First-principles data

We ran DFT-r2SCAN on hexagonal Ge$_{2}$NbN$_{4}$ (P6$_{3}$/mmc, No. 194) (remark: the magnetic order is undecided) and found that its net spin moment is 0.13 μ_B/atom. We ran DFT-r2SCAN on Sr4RhSn2O10 (P21/c) and found that its E$_{form}$ is -2.35 eV/atom. When rhombohedral Sn$_{2}$Te$_{3}$ (R$\bar{3}$m, No. 166) is calculated with DFT-r2SCAN, the shear modulus G is 6 GPa and the E is 17 GPa. We ran DFT-r2SCAN on Ni6ZnGa3 (P21/m) and found that its E$_{form}$ is -0.29 eV/atom. When tetragonal Ta$_{4}$Zr$_{4}$C$_{7}$ (I4/mmm, No. 139) is calculated with DFT-r2SCAN, the incompressibility is 258 GPa. We ran r2SCAN+rVV10 on PtAg2 (Immm) and found that its volume is 16.2 A^3/atom. We ran DFT-r2SCAN on the (116) surface plane of tetragonal Cu$_{2}$ThSi$_{2}$ (I4/mmm, No. 139) and found that its WF is 3.90 eV. We ran r2SCAN+D4 on trigonal Ga$_{2}$SiS$_{2}$ (P$\bar{3}$m1, No. 164) and found that its D$_{calc}$ is 3.59 g/cc and its ΔE vs. competing phases is 21 meV atom⁻¹. When CaLa2Co2ThO8 (P4/mmm) is calculated with DFT-HSE06, the volume is 13.8 A^3/atom. We ran DFT-r2SCAN on Al5SnAs3Te (Cm) and found that its theoretical band-gap energy is 0.10 eV. We ran RPBE on the (010) surface plane of orthorhombic In$_{2}$Pd$_{3}$P (Cmcm, No. 63) (remark: on (010), O next to In, H to P) and found that its dissociative adsorption barrier of gas-phase H$_{2}$O (RPBE) is 0.56 eV, its dissociation barrier of adsorbed H$_{2}$O (RPBE) is 0.80 eV, its DFT-RPBE transition state energy for dissociative chemisorption of H$_{2}$O is 0.56 eV and its RPBE energy of H$_{2}$O fragments coadsorbed on neighboring sites is -0.10 eV. When orthorhombic GaLaSrO$_{4}$ (Cmcm, No. 63) is calculated with HSEsol, the volume is 12.9 A^3/atom.